In₃Al₂GaSe₄Te₂, two-dimensional (2D) nanosheet, uniaxially strained by +3% along a shortest lattice vector by PBE+D4 → ionisation energy 5.7 eV
GeS, two-dimensional (2D) nanosheet, both in-plane lattice constants changed by -2.4% by PBE0@PBE → ionisation energy 5.8 eV
Sb₂Te₃, two-dimensional (2D) nanosheet, both in-plane lattice constants changed by -2% by r²SCAN → ionisation energy 4.9 eV
BN, two-dimensional (2D) nanosheet, both in-plane lattice constants changed by -1% by HSE06@PBE → ionisation energy 6.6 eV
GeSe, two-dimensional (2D) nanosheet, both in-plane lattice constants changed by +1% by LDA → ionisation energy 4.6 eV
PbO, two-dimensional (2D) nanosheet, both in-plane lattice constants changed by +0.5% by HSE → ionisation energy 5.1 eV
SnGePCl, sheet, +1.5% biaxial strain in its plane by GGA-PBEsol → ionisation energy 5.6 eV
SnO, sheet by LDA → ionisation energy 5.7 eV
PbSe, two-dimensional (2D) nanosheet, in the unit cell of SnSe by r²SCAN (remark: doubtful: it relaxed to a cell whose proportions differ from the given one's by over 8%) → ionisation energy 4.4 eV
WMoO6, sheet by GGA-PBE (remark: doubtful) → ionisation energy 8.7 eV
GaS, two-dimensional (2D) nanosheet, both in-plane lattice constants changed by +2.4% by GGA-PBE → ionisation energy 6.1 eV
Ge₂SSe, two-dimensional (2D) nanosheet, both in-plane lattice constants changed by +2% by GGA-PBEsol → ionisation energy 4.7 eV
ScBiSb₂Se₂Te₄, two-dimensional (2D) nanosheet, uniaxially strained by -1.5% along a shortest lattice vector by GGA-PBE (remark: doubtful) → ionisation energy 5.4 eV
ScGeSbTe₄, two-dimensional (2D) nanosheet by LDA (remark: doubtful) → ionisation energy 5.0 eV
BSb, two-dimensional (2D) nanosheet, both in-plane lattice constants changed by +1% by r²SCAN → ionisation energy 4.7 eV
Zr₂Se₃S, two-dimensional (2D) nanosheet by PW91 → ionisation energy 5.8 eV